1. ordered Sn0.125Si0.375Ge0.5 (Cc, #9): SCAN (remark: doubtful: it includes the strain energy of another functional's geometry) heat of formation 0.1 eV per atom